When the band of the antisymmetric C-H stretch of CH2 bonded to two C (mixed with the antisymmetric C-H stretch of CH2 bonded to C and Si; one mode per cell) at the reacting site after the step O-H* + Si(nPr)(OMe)3 → O-Si(nPr)(OMe)2* + MeOH on a-SiO2 (4.1 OH/nm²) (in-plane cell area of 1.5 nm²) is calculated with r2SCAN+rVV10 (remark: not checked against measurements; one small patch, and a learned potential made the glass; the product may have lower forms), the infrared intensity (per cell, field normal to the surface) is 5.0 km/mol.